* 8-cation-layer unsupported (100) slab of anatase TiO2 (space group I41/amd), 2×1 cell, with 4 NH3 taken up on each face per 72 Å² cell: r2SCAN+rVV10 (remark: not checked against measurements) effective coordination number in cation layer 1 (counted from the surface, mean of both faces) 5.2, effective coordination number in cation layer 2 (counted from the surface, mean of both faces) 5.8, effective coordination number in cation layer 3 (counted from the surface, mean of both faces) 5.9, effective coordination number in cation layer 4 (counted from the surface, mean of both faces) 6.0